First-principles data

r²SCAN gives ZrRh2 [P63/mmc] a ρ_calc of 10.25 g cm⁻³, an average nearest-neighbor distance of 2.647 Å, a lattice constant a of 4.486 Å, a c-axis length of 5.523 Å and a mean bond length between the Zr site and its 11 nearest neighbours of 2.809 Å.
HSE predicts that tetragonal CuPdNi2Ge2 [P4mm] has a calculated band gap of 0.00 eV.